| Crystal | System | Theory | Remark | A_iso(³¹P) [MHz] | Axial hyperfine parameter b of phosphorus-31 (with A∥ = a + 2b) [MHz] |
|---|---|---|---|---|---|
| GaP | Sn-on-P substitution (Sn_{P}), charge 0, spin 1/2, about C1 symmetry, nucleus: P with 4 Ga at 2.35 to 2.37 Å, 3.84 Å from the atom with the most spin | PBEsol on HSE06 geometries | the isotropic part lacks core polarization; in a test radical the isotropic part was over 25% off the all-electron value | 28.0 | 16.5 |
| InP | Cd-Cd pair (Cd_{In}–Cd_{In}), charge -1, spin 1/2, about C2v symmetry, nucleus: P with 3 In at 2.54 to 2.55 Å and 1 Cd at 2.58 Å, 4.14 Å from the atom with the most spin, mean of 2 alike | HSE06 | probably depends on the cell's size; the isotropic part lacks core polarization | 53.1 | 38.4 |